Computed values

r2SCAN+D3(BJ) run on Sc2Ru12P7 [P-6], Cl substituting for P (7-fold site), 1 in 14 finished: DOS within ~0.4 eV of EF = 0.395 states/eV per atom
HSE06 run on Co₂AlSi₂ [P3̄m1], Cu substituting for Al, 1 in 6 finished: DOS within ~0.4 eV of EF = 0.250 states/eV per atom
PBEsol run on ZrV4W [F-43m], neutral Zr vacancy, 24-atom cell finished: DOS within ~0.4 eV of EF = 1.328 states/eV per atom
rev-vdW-DF2 run on Y₂CuNi₃Ge₄ [P4̄m2], Pb substituting for Ge (site 2 of 3), 1 in 12 finished: DOS within ~0.4 eV of EF = 0.470 states/eV per atom